Q: What does GFN1-xTB (tight binding) give for RuSi<sub>7</sub>Ge<sub>8</sub> [P-4m2, #115] (two solute atoms far from each other)?
A: The pairwise interaction energy ΔE<sub>int</sub> (positive = repulsive) is 0.065 eV.

Q: What does PBEsol give for In<sub>7</sub>HgP<sub>4</sub>As<sub>4</sub> [P1, #1] (dopants on nearby sites) (remark: doubtful: the cell, or its vacuum, may be too small for this result)?
A: The pairwise interaction energy ΔE<sub>int</sub> (positive = repulsive) is 0.023 eV.

Task: estimate the HSE06 result for CuPd<sub>7</sub>Ag<sub>10</sub> [P-1, #2] (dopants on nearby sites) (remark: doubtful: it includes the strain energy of another functional's geometry).
Answer: pairwise interaction energy ΔE<sub>int</sub> (positive = repulsive) 0.089 eV

Task: estimate the PET-OMat-S (machine-learned potential) result for Mg2Ga10B3N3P12 [Cm] (far pair) (remark: doubtful: the cells may differ in a second way, such as a distortion that only some of them made, so their differences needn't come from the stated change).
Answer: pairwise interaction energy ΔE<sub>int</sub> (positive = repulsive) 1.743 eV

Task: estimate the r²SCAN result for LaW<sub>8</sub>C<sub>9</sub> [R3m, #160] (two solute atoms far from each other) (remark: doubtful).
Answer: pairwise interaction energy ΔE<sub>int</sub> (positive = repulsive) -0.935 eV

Task: estimate the rVV10 result for Ta<sub>2</sub>Sn<sub>4</sub>Pt<sub>2</sub>PSe<sub>15</sub> [P3m1, #156] (two solute atoms far from each other) (remark: doubtful: the reference from which the result counts may be unsound).
Answer: pairwise interaction energy ΔE<sub>int</sub> (positive = repulsive) 0.210 eV

Task: estimate the PBEsol result for Sn<sub>6</sub>GaGe<sub>8</sub>C<sub>3</sub> [P1, #1] (two solute atoms far from each other) (remark: doubtful).
Answer: pairwise interaction energy ΔE<sub>int</sub> (positive = repulsive) -0.122 eV

Task: estimate the SevenNet-l3i5 (machine-learned potential) result for Pt<sub>4</sub>NaNi<sub>11</sub> [Ama2, #40] (two solute atoms far from each other).
Answer: pairwise interaction energy ΔE<sub>int</sub> (positive = repulsive) 0.005 eV

Task: estimate the HSE06 result for Be<sub>6</sub>Nb<sub>8</sub>V [P1, #1] (dopants on nearby sites) (remark: doubtful: it includes the strain energy of another functional's geometry).
Answer: pairwise interaction energy ΔE<sub>int</sub> (positive = repulsive) 0.280 eV

Q: What does PET-OMat-S (machine-learned potential) give for Ta12MoW5 [Cm] (middle pair)?
A: The pairwise interaction energy ΔE<sub>int</sub> (positive = repulsive) is 0.002 eV.

Task: estimate the HISS result for Ag<sub>10</sub>Au<sub>2</sub>AlSn<sub>3</sub> [Pmm2, #25] (dopants on nearby sites) (remark: doubtful: it includes the strain energy of another functional's geometry).
Answer: pairwise interaction energy ΔE<sub>int</sub> (positive = repulsive) 0.119 eV

Task: estimate the r²SCAN result for In<sub>5</sub>Al<sub>2</sub>SiSb<sub>6</sub> [P1, #1] (middle pair) (remark: doubtful: the reference from which the result counts may be unsound).
Answer: pairwise interaction energy ΔE<sub>int</sub> (positive = repulsive) 0.170 eV